crystal, symmetry, system, method, remark, calculated band gap without the fault [eV]
Si, Fd-3m, "intrinsic stacking fault on (111), under 2% compressive biaxial strain in the plane, repeated every 44 Å", HSE06 on r2SCAN geometries, not checked against measurements, 0.950